Computed values

Ba2MnInSe5 (Cmc21) by r2SCAN+rVV10 -> In quadrupolar coupling constant CQ (absolute value) 80.2 MHz, highest ν_NQR(In) 12.9 MHz
YCoSi2 (Cmcm) by r2SCAN -> volume 16 Å^3/atom
LaIn (Pmma) by r2SCAN -> enthalpy of formation -0.6 eV per atom
Cs2Sr(N3)4 (Cmcm) by r2SCAN + SOC -> SOC-induced valence-band spin splitting 0.00 meV, valence-band spin-splitting coefficient α 0.00 eV Å, spin splitting of the conduction band 0.00 meV, conduction-band spin-splitting coefficient α 0.00 eV Å